Calculated properties

When the tantalum-carbon pair (TaHf–CO) in o-hafnium dioxide (#29) (charge 0, spin 1/2, on the O site with 3 Hf at a mean 2.10 Å, about C1 symmetry, nucleus: Hf with 6 O at 2.04 to 2.27 Å and 1 C at 2.24 Å, 2.24 Å from the atom with the most spin) is calculated with DD-PBE0 on HSE06 geometries (remark: hardly checked against measurements for such a metal; this charge is never the stable one; the electron may be partly the host's own; the isotropic part lacks core polarization), the ¹⁷⁷Hf isotropic hyperfine parameter a_iso is -11.1 MHz and the ¹⁷⁷Hf anisotropic hyperfine parameter b (A∥ = a + 2b) is 0.87 MHz.